amorphous ternary oxide containing indium and zinc in a mole ratio of 1 to 3, Zn atom (bonded to 4 O; 3.48 Å from the defect) at interstitial H (charge -1; as H on metal; nearest metals Zn at 1.7 Å, Zn at 1.7 Å, In at 2.6 Å, Zn at 2.8 Å and Zn at 3.0 Å); LAK on r²SCAN geometries (remark: such values missed their lab check; a learned potential made the glass; usually not the lowest form at this charge; includes a lasting rearrangement of the glass); nuclear quadrupole coupling constant C_Q of ⁶⁷Zn 14.9 MHz
gas-phase reaction [ZrH4]2 → 2 ZrH4; a collision-limit estimate on r²SCAN-D4//PBE0-D3(BJ) (remark: not checked against measurements); upper-bound log10 k(p→∞) at 200 °C, with k in s⁻¹ -4.5; upper-bound log10 k(p→∞) at 300 °C, with k in s⁻¹ -0.9; upper-bound log10 k(p→∞) at 400 °C, with k in s⁻¹ 1.6
isolated system of one neutral chlorine atom and one neutral technetium atom, lowest electronic state found, classical scattering by the repulsive part of the potential, by centre-of-mass energy; scalar-relativistic MP2 (remark: not checked against measurements); momentum-transfer cross section at 100 eV 3.80 Å²; momentum-transfer cross section at 300 eV 2.37 Å²; momentum-transfer cross section at 1000 eV 1.23 Å²; momentum-transfer cross section at 3000 eV 0.595 Å²
the gas-phase dissociation MoO2Et⁻ (rearranged) → Mo(O)Et + O⁻; ωB97M-V//ωB97X-D3(BJ) (remark: not checked against measurements); D(0 K) 7.91 eV
amorphous In-Ga oxide (In:Ga = 1:5), O atom (bonded to 3 Ga at 1.82 to 1.97 Å) (the lower in coupling of 2 such), defect-free, quenched sample 2; r²SCAN (remark: such values missed their lab check; a learned potential made the glass); ¹⁷O quadrupolar coupling constant C_Q 5.36 MHz; η_Q 0.45
heavily Ga-doped 4H-SiC (P6_3mc) with 6.25% substitution on the C sublattice (3.0×10²¹ cm⁻³), periodic array of neutral dopants, site beside 4 Si (hexagonal), at the undoped r2SCAN lattice, site symmetry 3m, no spin-orbit coupling; r²SCAN (remark: not checked against measurements; another form is close in energy, and other methods may prefer it; the valence band edge is ill-defined); calculated mean energy of the second-lowest majority-spin impurity band in the gap (above the valence band edge) 1.56 eV; calculated bottom of the second-lowest majority-spin impurity band in the gap (above the valence band edge) 0.59 eV; calculated top of the second-lowest majority-spin impurity band in the gap (above the valence band edge) 2.34 eV; filling of the second-lowest majority-spin impurity band in the gap 70 %; share on Ga of the second-lowest majority-spin impurity band in the gap 36 %; neighbor-atom character around Ga of the second-lowest in-gap impurity band in the majority-spin channel 31 %
a-Ga2O3, Ga atom (neighbours O at 1.87, 1.91, 1.94, 1.96 and 2.05 Å; nearest metal Ga at 2.93 Å; 2.72 Å from the defect) at interstitial H (charge +1; as a hydroxyl; nearest metals Ga at 2.4 Å, Ga at 2.5 Å, Ga at 2.5 Å, Ga at 2.7 Å and Ga at 2.8 Å); LAK ΔSCF on r²SCAN geometries (remark: not checked against measurements; a learned potential made the glass; without the cell's charged background, about 0.2 eV higher per unit of positive charge); Ga 2p XPS binding energy shift vs. the mean over Ga atoms in the defect-free film 0.56 eV
gas-phase dissociative ionization e⁻ + Mg(OH)(OMe) → Mg(OMe) + OH⁺ + 2 e⁻; PBE0-D3(BJ)//ωB97X-D3(BJ) (remark: not checked against measurements); minimum energy thermochemically required for the reaction at 0 K 17.34 eV
Hf0.5Zr0.5O2:Al,W (6.25 and 3.12 cat%, respectively) in the monoclinic P21/c phase, stress-free, one quasi-random Zr15Hf14Al2WO64 cell; r²SCAN+rVV10; effective coordination number around Al 5.3; average bond length l_av of Al 1.940 angstrom; effective coordination number around Hf 6.6; average bond length l_av of Hf 2.124 angstrom; effective coordination number around Zr 6.5; average bond length l_av of Zr 2.128 angstrom
amorphous AlN, reaction Al-N + NH3 → Al-NH2 + H-N of one molecule with one Al-N bond, at one 1.86 Å bond picked for a low transition state, with the attacked Al bonded to 4 N, and the leaving N to 4 Al at angles of 86°, 107° and 162° to the bond, in the product; r²SCAN+rVV10 (remark: a learned potential made the glass; other bonds change too; the attacked bond doesn't fully break); Al–N distance (attacked atom to leaving atom) 2.02 angstrom; separation between the Al under attack and the incoming molecule's N 2.04 angstrom; N(molecule)–H(transferred) distance 2.10 angstrom; separation between the departing nitrogen and the hydrogen being transferred 1.04 angstrom
Mo3Si (Pm-3n), off-center substitutional O at the Si site; r²SCAN (remark: not checked against measurements); formation energy above that of the most favorable O site, at the Mo-rich extreme where the formation energy of a native defect falls to zero 0.00 eV; formation energy above that of the most favorable O site, at the Si-rich extreme where the formation energy of a native defect falls to zero 3.08 eV; relative formation energy of O (most stable site = 0) at chemical potentials midway between the two limits 1.13 eV
α-Al2O3 (R-3c), Sb on Al's site, in its lowest form at each charge; r²SCAN (remark: not checked against measurements); relaxation volume ΔV_rel of the 0 charge state 14.5 Å³; slope of the defect formation energy versus biaxial strain in the (001) plane (tensile positive) for charge state 0 -487 meV/%; ∂E_form/∂ε for [100] uniaxial loading with free lateral relaxation, tensile strain positive, charge 0 -172 meV/%
the reaction CHOH* → COH* + H* on RhAl(110); non-spin-polarized r²SCAN+rVV10//rev-vdW-DF2 (remark: the same calculation in rev-vdW-DF2 missed its lab check; these minima needn't be the lowest); forward activation energy from the local minimum immediately preceding the transition state 0.492 eV; reverse reaction barrier, E_b,rev, from the minimum reached by downhill relaxation from the TS to the product side 0.884 eV
reaction C2F3Cl(g) + e⁻ → CF2CCl(g) + F⁻(g), parent molecule: chlorotrifluoroethylene; PBE0-D3(BJ)//ωB97X-D3(BJ) (remark: not checked against measurements); minimum energy thermochemically required for the reaction at 0 K 1.73 eV
TiO2 in its rutile form, (110) film strained 50% of the way to the lattice of RuO2, space group Cmm2, the ideal rutile cell's axes a ≤ b; r²SCAN+rVV10 (remark: not checked against measurements; functionals disagree on how polar it is; undoped rutile TiO2 comes out much too soft); mean Ti polar displacement ⟨u_a⟩ 0.000 angstrom; mean polar displacement Δ_Ti along b 0.000 angstrom; mean Ti polar displacement along the c axis 0.062 angstrom
amorphous multicomponent oxide with In, Ga and Zn cations in a mole ratio of 1:3:2, Ga atom (bonded to 4 O; 2.42 Å from the defect) at an O vacancy holding two H (charge 0; as two H on metals; the missing O was bonded to 2 In and 1 Ga; nearest metals In at 1.8 Å, Ga at 1.8 Å, In at 2.3 Å, Ga at 3.1 Å and Ga at 3.2 Å); r²SCAN (remark: not checked against measurements; a learned potential made the glass; with the core hole its sign may differ); Ga 1s binding energy shift without final-state effects, relative to the Ga average in the defect-free film 0.13 eV; change in the atom's initial-state Ga 1s binding energy on introducing the defect 0.15 eV
*CHNCH → *HCN + *CH on the Si-terminated (111) facet of CoSi2; optB88-vdW//rev-vdW-DF2 (remark: the same calculation in rev-vdW-DF2 missed its lab check); forward activation barrier from the adsorbed reactant 1.08 eV
Al(110) slab, initially bare, with F surface coverage of 8.9 atoms per square nanometre, reaction 1/2 F2(g) → F(surface), 0.90 nm² cell; r²SCAN+rVV10 (remark: this method missed its lab check; a rebuilt layer, which a real surface needn't reach); coverage-averaged reaction energy, 0 → this coverage -4.78 eV; average reaction energy from 6.7 per nm² to this coverage -4.71 eV
gaseous ZnH, name: zinc monohydride; ωB97M-V//ωB97X-D3(BJ) (remark: not checked against measurements); vertical ionization energy 7.86 eV; adiabatic IP 7.82 eV; vertical EA 0.71 eV; adiabatic electron affinity EA_ad 0.82 eV; anion vertical electron detachment energy (VEDE) 0.93 eV
gas-phase reaction MoCp(allyl)(CO)2 + NH3 → MoCp(NH2)(CO)2 + propene; PBE0-D3(BJ) (remark: not checked against measurements; the barrier from the reactants' complex may be much higher); one-step activation enthalpy at 298 K relative to the separated reactants 111.4 kJ mol⁻¹; entropy of activation at 298 K and 1 bar (elementary step, from separated reactants) -146 J/(mol K)
rutile TiO2 with 2 Al_Ti and 1 V_O per 8-f.u. cell, lowest arrangement found, (110) film at +1% biaxial strain, space group Cm, the ideal rutile cell's axes a ≤ b; GGA-PBEsol (remark: not checked against measurements; undoped rutile TiO2 comes out much too soft; includes local shifts around the defects); mean Ti polar displacement ⟨u_a⟩ 0.035 angstrom; mean polar displacement Δ_Ti along b 0.035 angstrom; mean Ti polar displacement along the c axis 0.066 angstrom; polarization P from ionic displacements and formal charges 13.3 μC/cm2
GaN, Rh_Ga center, charge +2, no free-carrier scattering, 1e20 defects/cm³, averaged over directions; HSE06 (partly with r²SCAN force constants) + T-matrix and Boltzmann transport (remark: the same calculation in r2SCAN missed its lab check on dopants that give free carriers; the defect's scattering is probably a little low; from a small supercell, whose images affect the defect strongly); relative lowering of the 300 K lattice thermal conductivity 43 %; excess thermal resistivity at 300 K 3.2 m K/kW
gaseous OsO2F2, name: difluorodioxoosmium; binary-encounter-Bethe (BEB) theory on Hartree-Fock orbitals with an ωB97M-V threshold (remark: not checked against measurements; Hartree-Fock's electronic state may differ from DFT's); k_iz (Maxwellian, T_e = 2 eV) 4.3e-17 m³/s; k_iz (Maxwellian, T_e = 3 eV) 4.8e-16 m³/s; k_iz (Maxwellian, T_e = 5 eV) 4.5e-15 m³/s; k_iz (Maxwellian, T_e = 10 eV) 3.4e-14 m³/s
dissociation of adsorbed SiBr4 into adsorbed SiBr3 and Br on Mo(111); rev-vdW-DF2 (remark: this method missed its lab check; it probably has a faster way to split; no saddle, as the path falls straight to the products; a reactant or product has no intact minimum; further bonds break past the saddle); maximum energy along the proposed reaction path, relative to the gas-phase reactant -4.06 eV
aqueous conversion of [Ni(CO3)(H2O)4] (distorted octahedral, triplet, ligand bound by 2 O) to [Ni(CO3)(H2O)5] (octahedral, triplet, ligand bound by 1 O), balanced by liquid water; ligand, in any protonation state: carbonate; LC-ωPBE-D3(BJ)/SMD//B3LYP-D4 with no outer waters (remark: not checked against measurements); standard ΔG at 25 °C 14.6 kJ mol⁻¹
4H-SiC (P63mc), interstitial Au, net spin 0 μB at charge +1 and 1 μB at charge 0, in a metastable form at charge +1; HISS + one-dimensional multiphonon theory with HSE06 coupling (remark: one charge is never the lowest (negative U); depends on where the coupling is taken; such values missed their lab check badly, and real capture can be far faster); σ_p(T = 300 K) for direct multiphonon capture of a hole at a defect of charge 0 8.4e-24 cm²
Ag_3 on single-layer WS2, lowest form found, unreacted with the surface; GGA-PBEsol (remark: the same calculation in r2SCAN+rVV10 missed its lab check); island binding energy per atom with respect to well-separated adatoms (> 0 if bound) 0.80 eV; energy cost of splitting off one atom as an isolated adatom 1.15 eV; E_form per atom (vs. bulk metal) 1.62 eV; average binding energy per atom of the supported cluster, free-atom reference (positive = bound) 1.47 eV
amorphous WO3, OH coverage 4.1 nm⁻² (native WOx model), reaction MoO2(acac)2 → MoO2(acac)* + acac* (MoO2(acac)2 = bis(acetylacetonato)dioxomolybdenum), 1.46 nm² cell; HSE06-D3(BJ)//r²SCAN+rVV10 (remark: r2SCAN+rVV10 missed its lab check on barriers; from a constrained structure, not a true saddle; one patch of a glass that a learned potential made); activation barrier relative to the adsorbed state 2.00 eV; transition-state energy relative to the separated reactants 0.50 eV
baddeleyite (O2Zr), V_O-F_O associate, charge 0, spin 1/2, on the O site with 4 Zr at a mean 2.21 Å and the O site with 3 Zr at a mean 2.09 Å, about C1 symmetry, nucleus: Zr with 6 O at 2.04 to 2.31 Å, 3.33 Å from the atom with the most spin; HSE (remark: hardly checked against measurements for such a metal; much of the isotropic part may be the PAW potential's error; the isotropic part is numerically unsure by about 3 MHz; the orbital term is left out, and may be large; the isotropic part lacks core polarization); isotropic hyperfine parameter a for zirconium-91 7.04 MHz
SiH2CH2CHCH2(ads) → CH2CHCH2(ads) + SiH2(ads) on δ-Ni2Si(100) with Ni termination, axes b < a < c; optB88-vdW//rev-vdW-DF2 (remark: the same calculation in rev-vdW-DF2 missed its lab check); forward activation barrier from the adsorbed reactant 1.13 eV
gas-phase dissociative electron attachment e⁻ + MoMeCl4 → MoMeCl3⁻ + Cl; CCSD(T)//ωB97X-D3(BJ) (remark: not checked against measurements; a large triples correction); minimum energy thermochemically required for the reaction at 0 K -0.24 eV
clean TiN (100) facet, bis(ethylcyclopentadienyl)ruthenium adsorbed on a full inhibitor layer of thiophene (bound by thiophene → C4H3S* + ½ H2; 3.9 per nm²), 1.78 nm² cell, gas at 10 Pa; transition-state theory on r²SCAN+rVV10 (remark: not checked against measurements; with estimated vibrations); base-10 logarithm of the equilibrium fractional coverage of the intact adsorbate at 250 °C, without reactions -6.7